Computed values

CrFCl₂ (Immm), biaxially strained by +2% in the (001) plane; LDA+U; net spin moment: 0.8 μB per atom
VRuCoSi₃ (Pmm2); RPA@r2SCAN; formation enthalpy: -0.3 eV atom⁻¹
FeNiCu₂ (I-4m2); DFT (r2SCAN); volume: 11 Å^3/atom
SrAuAl₂Ge (I4mm), pressure: 1.5 GPa; hybrid DFT (HSE06); calculated electronic band gap: 0.0 eV
MgZn₅STe₃Se₂ (Pm); hybrid DFT (HSE06); lattice parameter a: 7.256 Å; b-axis length: 4.181 Å; lattice constant c: 10.27 Å; crystal density: 4.924 g/cm3; average nearest-neighbor distance ⟨dNN⟩: 2.505 Å; ∠(a, c) of the conventional cell: 90.42 degrees
Zr₃Br₂Cl₄ (P3m1); HSE06+D3; calculated Eg (direct): 1.980 eV
C₉H₈BrNS (P-1); r2SCAN+D3(BJ); harmonic average of the effective mass of holes over crystal directions: 2.703 m0
MnSnPAs (I2₁2₁2₁); PET-OMat-S (machine-learned potential) (remark: not the ground state; doubtful: it relaxed to a cell whose proportions differ from the given one's by over 8%); bulk elastic modulus: 57 GPa
CuBiSb (I4mm), using the CuInSb cell parameters; TASK (remark: doubtful); mean Fermi speed: 9.853 10⁵ m/s
AgPbSeF (P4/nmm), biaxially strained by +2% in the (001) plane; PET-OMAD-S (machine-learned potential); E(ε) − E(0): 3.757 meV per atom; average in-plane stress (tensile positive): 1.440 GPa
YPt₂Sn (P6₃/mmc), +3% [1-100] uniaxial strain, lateral dimensions fixed; MS-PBEl; DOS within ~0.2 eV of EF: 0.451 states/eV per atom
LiLa₂AgO₂Se₂ (P-4m2); DFT (r2SCAN); effective mass of electrons: 0.33 m0
Ti₃Ru₂Cu (I4/mmm), I4/mmm ordered phase, 67% dissimilar pairs; DFT (LDA) (remark: doubtful: it includes the strain energy of another functional's geometry); configurational energy (P4/mmm ordering taken as zero): 20.59 meV per atom
C₁₇H₁₀N₅O₈Se₄ (P-1); DD-r2SCANH (remark: doubtful: the k-mesh, or the interpolation on it, may be too coarse); calculated Eg (direct): 1.582 eV
Gd₂C (R-3m), -3% [0001] uniaxial strain, lateral dimensions fixed; DFT (r2SCAN); DOS within ~0.2 eV of EF: 0.509 states/eV per atom; mean Fermi speed: 3.293 10⁵ m/s; spin polarisation of the electronic states near the Fermi level: 11.46 %; largest on-site spin moment: 7.197 μ_B; E(ε) − E(0): 4.756 meV per atom; uniaxial tensile stress (negative in compression): -1.651 GPa
Hf₂Zr₂CN₃ (P3m1), pressure: 4.5 GPa; r2SCAN+rVV10; DOS within ~0.2 eV of EF: 0.243 states/eV per atom